Calculated properties

crystal & symmetry & system & theory & remark & result \\
\hline
Si & Fd$\bar{3}$m, #227 & V on Si's site at the perfect screw dislocation, Burgers vector 1/2⟨110⟩, line along ⟨110⟩, core structure: glide set, reconstructed with a double period, one defect per 15.4 Å of line & HSE06 on r2SCAN geometries & not checked against measurements & most stable charge state at the dislocation core with the Fermi level at mid-gap -1 e; lowest-formation-energy charge state in the bulk crystal, E$_{F}$ at midgap -1 e; 0/-1 charge-state transition energy at the dislocation core, referenced to the bulk valence band edge 0.37 eV; Fermi level above the bulk VBM at which the defect in the bulk changes between charge states 0 and -1 0.23 eV \\
CdTe & F$\bar{4}$3m, #216 & N on Te's site at the Te core of the 30° Shockley partial, Burgers vector 1/6⟨112⟩ on the (111) glide plane, line ∥ ⟨110⟩, lowest core energy found, defect spacing 18.5 Å along the line & HSE06 on r2SCAN geometries & not checked against measurements & stable q (core site, E$_{F}$ 57% of the way from VBM to CBM) 1 e; lowest-formation-energy charge state in the bulk crystal, E$_{F}$ − E$_{V}$ = 57% of E$_{g}$ -1 e \\
SiC & P6$_{3}$mc, #186 & Sc on Si's site at the Si core of the basal 90° Shockley partial, 4H polytype, Burgers vector 1/3⟨1-100⟩, line along ⟨11-20⟩, glide plane (0001), core structure: glide set, with the single-period reconstruction, one defect per 12.3 Å of line & HSE06 on r2SCAN geometries & not checked against measurements & most stable charge state at the dislocation core with the Fermi level at mid-gap 0.00 e; lowest-formation-energy charge state in the bulk crystal, E$_{F}$ at midgap -1 e; +1/0 charge-state transition energy at the dislocation core, referenced to the bulk valence band edge 1.38 eV; 0/-1 charge-state transition energy at the dislocation core, referenced to the bulk valence band edge 1.64 eV; Fermi level above the bulk VBM at which the defect in the bulk changes between charge states 0 and -1 0.38 eV \\
amorphous BN (sp²-bonded) containing one interstitial Co atom & - & E$_{F}$ − E$_{VBM}$ = E$_{g}$/2 & r2SCAN+rVV10 on r2SCAN geometries & not checked against measurements; the glass is a bond-switching model; no lower charge was tried; the guest binds to a flaw of the glass in some cells & ground-state charge state -1 e \\
excess Ir atom in non-crystalline InGaZnO$_{4}$ & - & E$_{F}$ − E$_{VBM}$ = E$_{g}$/2 & r2SCAN+rVV10 on r2SCAN geometries & not checked against measurements; a learned potential made the glass; charge or spin leaves the guest in some cells & ground-state charge state 3 e \\
an extra Ga atom in amorphous WO3 & - & Fermi level at mid-gap & HSE06 on r2SCAN geometries & not checked against measurements; a learned potential made the glass & ground-state charge state 3 e \\
GaAs & F$\bar{4}$3m, #216 & interstitial O at the Ga core of the perfect 60° dislocation, Burgers vector 1/2⟨110⟩, line along ⟨110⟩, glide plane (111), core structure: glide set, with a 5/7 ring and a single period, one defect per 16.0 Å of line & HSE06 on r2SCAN geometries & not checked against measurements & most stable charge state at the dislocation core with the Fermi level at mid-gap 0.00 e; lowest-formation-energy charge state in the bulk crystal, E$_{F}$ at midgap 0.00 e; Fermi level above the bulk VBM at which the defect in the bulk changes between charge states 0 and -2 1.26 eV \\
excess K atom in non-crystalline Y$_{2}$Si$_{2}$O$_{7}$ & - & E$_{F}$ − E$_{VBM}$ = E$_{g}$/2 & r2SCAN & not checked against measurements; a learned potential made the glass & ground-state charge state 1 e \\